monoclinic hafnium dioxide (P21/c), O vacancy (VO), 4-fold Hf-coordinated O site, mean distance 2.20 Å, total magnetic moment 0 μB for q = 0 and 1 μB for q = -1 by DD-r2SCAN -> mass-weighted displacement ΔQ between the charge states (0/-1) 2.34 amu^½ Å, largest displacement of an atom between the charge states (0/-1) 0.10 Å